First-principles data

We ran r²SCAN on Lu6IrTe2 (lutetium iridium telluride) in P-62m and found that its mean density of states in a window of roughly ±0.4 eV centred on EF is 0.792 states/eV per atom and its maximum phonon frequency at Γ (simulation cell) is 138.2 cm-1.
When In2Al in Fddd is calculated with LDA, the mean density of states in a window of roughly ±0.4 eV centred on EF is 0.445 states/eV per atom.
We ran LDA on zinc substituting for iron (site 2 of 2) in intermetallic Fe4Pt5Ni in P4/mmm (x_Zn = 25%) and found that its mean density of states in a window of roughly ±0.4 eV centred on EF is 1.806 states/eV per atom, its net spin magnetisation per cell is 0.078 μ_B and its maximum local spin moment is 0.065 μ_B.
When intermetallic AuAg2InSn in Fmm2 is calculated with WC, the mean density of states in a window of roughly ±0.4 eV centred on EF is 0.371 states/eV per atom.
When a neutral vacancy on the hafnium sublattice (13-fold site) in Co2Hf3Si4 (cobalt hafnium silicide) in C2/m (simulation box of 27 atoms) is calculated with r²SCAN, the mean density of states in a window of roughly ±0.4 eV centred on EF is 0.502 states/eV per atom.
When manganese substituting for cobalt in intermetallic RhCoZnSn in F-43m (x_Mn = 25%) is calculated with AM05 (remark: doubtful), the mean density of states in a window of roughly ±0.4 eV centred on EF is 0.593 states/eV per atom, the net spin magnetisation per cell is 0.021 μ_B and the maximum local spin moment is 2.524 μ_B.
We ran HISS on a neutral native antimony interstitial in InGaAl2Sb4 (indium gallium aluminum antimonide) in P-42m (simulation box of 32 atoms) and found that its mean density of states in a window of roughly ±0.4 eV centred on EF is 0.337 states/eV per atom.
When arsenic substituting for germanium in FrAlGe (francium aluminum germanide) in P4/nmm (1 out of 8) is calculated with HSE12, the mean density of states in a window of roughly ±0.4 eV centred on EF is 0.086 states/eV per atom.
We ran SOGGA on a neutral silver antisite on the gold site (5-fold site) in intermetallic La2Au3AgAl4 in P-4m2 (simulation box of 30 atoms) and found that its mean density of states in a window of roughly ±0.4 eV centred on EF is 0.557 states/eV per atom.
When intermetallic TiBi4 in C2/c is calculated with r2SCAN+SOC, the mean density of states in a window of roughly ±0.4 eV centred on EF is 0.681 states/eV per atom.
We ran r2SCAN+rVV10 on iridium substituting for platinum in intermetallic PtAl8 in I4/mmm (1 out of 8) and found that its mean density of states in a window of roughly ±0.4 eV centred on EF is 0.378 states/eV per atom.
We ran HSE06 on platinum substituting for silver in intermetallic LaYAg2 in Fm-3m (1 out of 16) and found that its mean density of states in a window of roughly ±0.4 eV centred on EF is 0.661 states/eV per atom.
We ran r²SCAN on indium substituting for zinc in Rh4ZnGe2 (rhodium zinc germanide) in P4/mmm (1 out of 4) and found that its mean density of states in a window of roughly ±0.4 eV centred on EF is 0.317 states/eV per atom.
When a neutral Si vacancy in ScZrSi in P4/nmm (24-atom cell) is calculated with vdW-DF2, the mean density of states in a window of roughly ±0.4 eV centred on EF is 0.923 states/eV per atom.
We ran r²SCAN on iron substituting for copper in intermetallic Nb4Cu3 in Cmmm (1 out of 12) and found that its mean density of states in a window of roughly ±0.4 eV centred on EF is 0.877 states/eV per atom.
We ran r²SCAN on Ba6Ga2O (barium gallium oxide) in P21/c and found that its mean density of states in a window of roughly ±0.4 eV centred on EF is 0.876 states/eV per atom.
When Sc substituting for Ir in Mo3Ir in Pm-3n (1 in 8) is calculated with PBEsol, the mean density of states in a window of roughly ±0.4 eV centred on EF is 1.008 states/eV per atom.
We ran HISS on Pt substituting for Rh (site 2 of 3) in La2Rh4GaAs3 in C222 (1 in 12) and found that its mean density of states in a window of roughly ±0.4 eV centred on EF is 0.423 states/eV per atom.
We ran PBEsol on bismuth substituting for germanium in La4Ge3 (lanthanum germanide) in I-43d (1 out of 12) (remark: doubtful) and found that its mean density of states in a window of roughly ±0.4 eV centred on EF is 0.625 states/eV per atom.
When Ti9MnGe7 (titanium manganese germanide) in P3 (near configuration) is calculated with HSEsol, the mean density of states in a window of roughly ±0.4 eV centred on EF is 0.424 states/eV per atom, the spin polarization near the Fermi level is 0.48 %, the net spin magnetisation per cell is 4.626 μ_B and the maximum local spin moment is 3.997 μ_B.
We ran PBEsol on Ca2CuO3 (calcium copper oxide) in Immm and found that its mean density of states in a window of roughly ±0.4 eV centred on EF is 0.124 states/eV per atom.
When Sb substituting for Pd (site 2 of 2) in TiAl3-type Pd3In in I4/mmm (16.7% Sb) is calculated with PBEsol, the mean density of states in a window of roughly ±0.4 eV centred on EF is 0.399 states/eV per atom.
When Ba substituting for Sr (15-fold site) in Sr3Cu4Al2 in C2/m (1 in 9) is calculated with r²SCAN, the mean density of states in a window of roughly ±0.4 eV centred on EF is 0.481 states/eV per atom.
When intermetallic YNiAl4 in P21/m is calculated with PBEsol, the mean density of states in a window of roughly ±0.4 eV centred on EF is 0.313 states/eV per atom.
We ran r²SCAN on indium substituting for magnesium (14-fold site) in intermetallic Mg4Rh2AuCu in R-3m (1 out of 16) and found that its mean density of states in a window of roughly ±0.4 eV centred on EF is 0.369 states/eV per atom.
We ran PBEsol on iron substituting for vanadium in D022 Al3V in I4/mmm (x_Fe = 11.1%) and found that its mean density of states in a window of roughly ±0.4 eV centred on EF is 0.338 states/eV per atom, its spin polarization near the Fermi level is -4.14 %, its net spin magnetisation per cell is 2 μ_B and its maximum local spin moment is 1.652 μ_B.
We ran r²SCAN on iodine substituting for tellurium (site 1 of 3) in Zr5Te6 (zirconium telluride) in P-3m1 (1 out of 18) and found that its mean density of states in a window of roughly ±0.4 eV centred on EF is 0.576 states/eV per atom.
We ran r²SCAN on intermetallic HfPtNiZn in I-4m2 and found that its mean density of states in a window of roughly ±0.4 eV centred on EF is 0.438 states/eV per atom.
We ran PBEsol on silicon substituting for gallium in intermetallic Mg3GaSn4 in Pmmm (1 out of 4) and found that its mean density of states in a window of roughly ±0.4 eV centred on EF is 0.434 states/eV per atom.
We ran HSE06 on a neutral As vacancy in Fr3As in P63/mmc (24-atom cell) and found that its mean density of states in a window of roughly ±0.4 eV centred on EF is 0.344 states/eV per atom.
We ran PBEsol on a neutral O vacancy (next to 6 Sc) in Sc3ZrO in Cm (30-atom cell) and found that its mean density of states in a window of roughly ±0.4 eV centred on EF is 1.121 states/eV per atom.
When a neutral vacancy on the tin sublattice in Rh6SnSb (rhodium tin antimonide) in Fm-3m (simulation box of 32 atoms) is calculated with HSE06, the mean density of states in a window of roughly ±0.4 eV centred on EF is 0.586 states/eV per atom.